Calculated properties

| compound | space group | case | theory | remark | result |
|---|---|---|---|---|---|
| ordered Hf₀.₅Zr₀.₅O₂ | Pc, No. 7 | V_O center, ferroelectric orthorhombic phase with alternating (001) planes of Hf and Zr, q = 0, at the O site neighboring 2 Hf at 2.12–2.24 Å and 2 Zr at 2.15–2.26 Å | DFT (r2SCAN) | such values missed their lab check | initial-state chemical shift of the oxygen 1s binding energy for one atom 2.4 Å from the centre of the defect, referenced to the perfect lattice 0.19 eV; mean initial-state O 1s binding energy shift of 2 atoms at 2.5 Å from the defect centre, relative to the pristine crystal 0.10 eV; mean initial-state O 1s binding energy shift of 2 atoms at 2.6 Å from the defect centre, relative to the pristine crystal 0.07 eV; mean initial-state O 1s binding energy shift of 2 atoms at 2.8 Å from the defect centre, relative to the pristine crystal 0.06 eV; initial-state chemical shift of the oxygen 1s binding energy for one atom 3.2 Å from the centre of the defect, referenced to the perfect lattice 0.02 eV; initial-state chemical shift of the oxygen 1s binding energy for one atom 3.4 Å from the centre of the defect, referenced to the perfect lattice -0.03 eV |
| monoclinic ZrO₂ | P2₁/c, No. 14 | (Si_Zr–Fᵢ) defect complex, q = -1 | DFT (r2SCAN) | such values missed their lab check | mean initial-state O 1s binding energy shift of 3 atoms at 2.0 Å from the defect centre, relative to the pristine crystal 0.64 eV; initial-state chemical shift of the oxygen 1s binding energy for one atom 2.6 Å from the centre of the defect, referenced to the perfect lattice -0.86 eV; mean O 1s BE shift vs. defect-free bulk in the initial-state approximation (2 atoms 2.7 Å from the defect centre, lower-valued of 2 groups at this distance) -0.85 eV; initial-state O 1s core-level shift (CLS, binding-energy scale) from pristine bulk for one atom in the shell 2.7 Å from the defect center, higher in value of the shell's 2 site classes -0.75 eV; initial-state chemical shift of the oxygen 1s binding energy for one atom 3.7 Å from the centre of the defect, referenced to the perfect lattice -0.02 eV; initial-state chemical shift of the oxygen 1s binding energy for one atom 3.8 Å from the centre of the defect, referenced to the perfect lattice -0.32 eV |
| alpha-Al2O3 | R-3c | C on Al's site next to C on O's site, charge +3 | DFT (r2SCAN) | such values missed their lab check | oxygen 1s initial-state core-level shift (CLS) in binding energy with respect to the pristine crystal, for the one atom with the lower value among 2 inequivalent types 1.9 Å from the center of the defect 2.77 eV; initial-state O 1s core-level shift (CLS, binding-energy scale) from pristine bulk for one atom in the shell 1.9 Å from the defect center, higher in value of the shell's 2 site classes 3.05 eV; mean initial-state O 1s binding energy shift of 2 atoms at 2.0 Å from the defect centre, relative to the pristine crystal 2.77 eV; initial-state chemical shift of the oxygen 1s binding energy for one atom 2.5 Å from the centre of the defect, referenced to the perfect lattice 2.65 eV; initial-state chemical shift of the oxygen 1s binding energy for one atom 2.8 Å from the centre of the defect, referenced to the perfect lattice 1.42 eV; initial-state chemical shift of the oxygen 1s binding energy for one atom 2.9 Å from the centre of the defect, referenced to the perfect lattice 1.45 eV |
| alpha-quartz SiO₂ | - | (As_Si–N_O) defect complex, q = 0 | DFT (r2SCAN) | such values missed their lab check | oxygen 1s initial-state core-level shift (CLS) in binding energy with respect to the pristine crystal, for the one atom with the lower value among 2 inequivalent types 2.2 Å from the center of the defect 0.74 eV; initial-state O 1s core-level shift (CLS, binding-energy scale) from pristine bulk for one atom in the shell 2.2 Å from the defect center, higher in value of the shell's 2 site classes 0.80 eV; initial-state chemical shift of the oxygen 1s binding energy for one atom 2.3 Å from the centre of the defect, referenced to the perfect lattice 0.81 eV; initial-state chemical shift of the silicon 2p binding energy for one atom 2.3 Å from the centre of the defect, referenced to the perfect lattice -0.52 eV; initial-state chemical shift of the oxygen 1s binding energy for one atom 3.0 Å from the centre of the defect, referenced to the perfect lattice -0.19 eV; initial-state chemical shift of the silicon 2p binding energy for one atom 3.2 Å from the centre of the defect, referenced to the perfect lattice 0.23 eV |
| β-Ga₂O₃ | - | Oᵢ center, q = -2 | DFT (r2SCAN) | such values missed their lab check | initial-state chemical shift of the oxygen 1s binding energy for one atom 0.0 Å from the centre of the defect, referenced to the perfect lattice -2.08 eV; mean O 1s BE shift vs. defect-free bulk in the initial-state approximation (2 atoms 2.4 Å from the defect centre, lower-valued of 2 groups at this distance) -1.36 eV; initial-state O 1s core-level shift (CLS, binding-energy scale) from pristine bulk for one atom in the shell 2.4 Å from the defect center, higher in value of the shell's 2 site classes -0.93 eV; oxygen 1s initial-state core-level shift (CLS) in binding energy with respect to the pristine crystal, for the one atom with the lower value among 2 inequivalent types 2.7 Å from the center of the defect -1.06 eV; initial-state O 1s core-level shift (CLS, binding-energy scale) from pristine bulk for one atom in the shell 2.7 Å from the defect center, higher in value of the shell's 2 site classes -0.68 eV; mean initial-state O 1s binding energy shift of 2 atoms at 2.8 Å from the defect centre, relative to the pristine crystal -0.64 eV |
| hexagonal La2O3 | P-3m1 | vacancy of La next to interstitial H, charge -2 | DFT (r2SCAN) | such values missed their lab check | initial-state chemical shift of the oxygen 1s binding energy for one atom 1.5 Å from the centre of the defect, referenced to the perfect lattice 0.83 eV; mean initial-state O 1s binding energy shift of 2 atoms at 2.7 Å from the defect centre, relative to the pristine crystal -0.56 eV; initial-state chemical shift of the oxygen 1s binding energy for one atom 2.9 Å from the centre of the defect, referenced to the perfect lattice -0.44 eV; initial-state chemical shift of the oxygen 1s binding energy for one atom 3.0 Å from the centre of the defect, referenced to the perfect lattice -0.46 eV; initial-state chemical shift of the oxygen 1s binding energy for one atom 3.2 Å from the centre of the defect, referenced to the perfect lattice -0.48 eV; initial-state chemical shift of the oxygen 1s binding energy for one atom 3.6 Å from the centre of the defect, referenced to the perfect lattice -0.46 eV |
| tetragonal rutile SnO₂ | - | C_O center, q = +4 | DFT (r2SCAN) | such values missed their lab check; metastable, as the same atoms form a lower defect; a lower, rearranged state exists | initial-state chemical shift of the oxygen 1s binding energy for one atom 1.6 Å from the centre of the defect, referenced to the perfect lattice 3.30 eV; initial-state chemical shift of the oxygen 1s binding energy for one atom 2.0 Å from the centre of the defect, referenced to the perfect lattice 2.99 eV; initial-state chemical shift of the oxygen 1s binding energy for one atom 2.1 Å from the centre of the defect, referenced to the perfect lattice 3.31 eV; initial-state O 1s core-level binding energy shift relative to pristine bulk for an atom 2.8 Å from the defect center (3rd highest value among 3 inequivalent site types at that distance) 1.22 eV; initial-state O 1s core-level binding energy shift relative to the pristine crystal for an atom 2.8 Å from the defect center (2nd highest value among 3 inequivalent site types at that distance) 1.54 eV; initial-state O 1s BE shift vs. pristine bulk (one atom at 2.8 Å from the defect center, highest-valued of 3 distinct environments there) 1.67 eV |
| ZnGaInO₄ | P2/m, No. 10 | (Si_Ga–Zn_Ga) defect complex, host with row-type Ga–Zn order, defect in charge state q = 0 | DFT (r2SCAN) | such values missed their lab check | initial-state chemical shift of the oxygen 1s binding energy for one atom 3.0 Å from the centre of the defect, referenced to the perfect lattice -0.51 eV; initial-state chemical shift of the oxygen 1s binding energy for one atom 3.2 Å from the centre of the defect, referenced to the perfect lattice 0.45 eV; initial-state chemical shift of the oxygen 1s binding energy for one atom 3.5 Å from the centre of the defect, referenced to the perfect lattice -0.52 eV; initial-state chemical shift of the oxygen 1s binding energy for one atom 4.8 Å from the centre of the defect, referenced to the perfect lattice 0.27 eV |
| monoclinic HfO₂ | - | Liᵢ center, q = +1 | DFT (r2SCAN) | such values missed their lab check | initial-state chemical shift of the oxygen 1s binding energy for one atom 1.8 Å from the centre of the defect, referenced to the perfect lattice 0.36 eV; initial-state chemical shift of the oxygen 1s binding energy for one atom 1.9 Å from the centre of the defect, referenced to the perfect lattice 0.32 eV; oxygen 1s initial-state core-level shift (CLS) in binding energy with respect to the pristine crystal, for the one atom with the lower value among 2 inequivalent types 2.1 Å from the center of the defect 0.25 eV; initial-state O 1s core-level shift (CLS, binding-energy scale) from pristine bulk for one atom in the shell 2.1 Å from the defect center, higher in value of the shell's 2 site classes 0.32 eV; initial-state chemical shift of the oxygen 1s binding energy for one atom 2.2 Å from the centre of the defect, referenced to the perfect lattice 0.29 eV; initial-state chemical shift of the oxygen 1s binding energy for one atom 2.8 Å from the centre of the defect, referenced to the perfect lattice 0.20 eV |
| bixbyite In2O3 | Ia-3 | Se on O's site, charge +2 | DFT (r2SCAN) | such values missed their lab check | mean initial-state O 1s binding energy shift of 2 atoms at 3.4 Å from the defect centre, relative to the pristine crystal 0.76 eV; initial-state chemical shift of the oxygen 1s binding energy for one atom 3.5 Å from the centre of the defect, referenced to the perfect lattice 0.97 eV; initial-state chemical shift of the oxygen 1s binding energy for one atom 3.9 Å from the centre of the defect, referenced to the perfect lattice 1.16 eV |
| alpha-quartz GeO₂ | P3₁21, No. 152 | F_O center, q = -1 | DFT (r2SCAN) | such values missed their lab check | oxygen 1s initial-state core-level shift (CLS) in binding energy with respect to the pristine crystal, for the one atom with the lower value among 2 inequivalent types 3.1 Å from the center of the defect -0.77 eV; initial-state O 1s core-level shift (CLS, binding-energy scale) from pristine bulk for one atom in the shell 3.1 Å from the defect center, higher in value of the shell's 2 site classes -0.61 eV; initial-state chemical shift of the germanium 2p binding energy for one atom 3.1 Å from the centre of the defect, referenced to the perfect lattice -0.72 eV; oxygen 1s initial-state core-level shift (CLS) in binding energy with respect to the pristine crystal, for the one atom with the lower value among 2 inequivalent types 3.2 Å from the center of the defect -1.34 eV; initial-state O 1s core-level shift (CLS, binding-energy scale) from pristine bulk for one atom in the shell 3.2 Å from the defect center, higher in value of the shell's 2 site classes -0.52 eV; oxygen 1s initial-state core-level shift (CLS) in binding energy with respect to the pristine crystal, for the one atom with the lower value among 2 inequivalent types 3.4 Å from the center of the defect -0.79 eV |
| zincite (ZnO) | - | V_O center, q = +2 | DFT (r2SCAN) | such values missed their lab check | mean O 1s BE shift vs. defect-free bulk in the initial-state approximation (3 atoms 3.2 Å from the defect centre, lower-valued of 2 groups at this distance) 0.96 eV; O 1s BE(defective) − BE(pristine), initial state only, 5-atom mean for the higher-valued of 2 kinds of site at 3.2 Å from the defect centre 1.02 eV; mean initial-state O 1s binding energy shift of 3 atoms at 3.3 Å from the defect centre, relative to the pristine crystal 1.00 eV |
| MgO | Fm-3m | Ga on Mg's site, charge +1 | DFT (r2SCAN) | such values missed their lab check | mean initial-state O 1s binding energy shift of 6 atoms at 2.0 Å from the defect centre, relative to the pristine crystal 0.98 eV |